ωB97M-V with measured sublimation enthalpies predicts that the reaction IrCp(CO)2(g) + 11/4 O3(g) → Ir(s) + 3/4 CpH(g) + 5/4 CO2(g) + 2 CO(g) + 11/4 O2(g) + 1/4 H2O(g) (remark: this method missed its lab check) has a reaction enthalpy ΔH at T = 298 K of -10.43 eV.

ωB97M(2) with measured sublimation enthalpies predicts that the reaction Cu(hfac)(cod)(g) + 5/2 H2(g) + 4 O2(g) → Cu(s) + cod(g) + 5 CO2(g) + 6 HF(g) (cod: 1,5-cyclooctadiene, hfac: hexafluoroacetylacetonate) (remark: the same calculation in ωB97M-V missed its lab check) has a reaction enthalpy ΔH at T = 298 K of -19.93 eV.

ωB97M-V with measured sublimation enthalpies gives the reaction 2 WOF4(g) + 3/4 Si2H6(g) → W(s) + WO2F2(g) + 3/2 SiF4(g) + 9/4 H2(g) (remark: this method missed its lab check) a reaction enthalpy ΔH at T = 298 K of -5.64 eV.

CCSD(T) with measured sublimation enthalpies predicts that the reaction Ru(dmbd)(CO)3(g) + 5 O3(g) → Ru(s) + 9 CO2(g) + 5 H2(g) (dmbd: 2,3-dimethylbutadiene) has a reaction enthalpy ΔH at T = 298 K of -39.30 eV.

CCSD(T) with measured sublimation enthalpies gives the reaction 2 MoO2F2(g) + 3/2 CH3CH2I(g) → Mo(s) + MoOF4(g) + 3 CO(g) + 3 H2(g) + 3/2 HI(g) a reaction enthalpy ΔH at T = 298 K of 3.41 eV.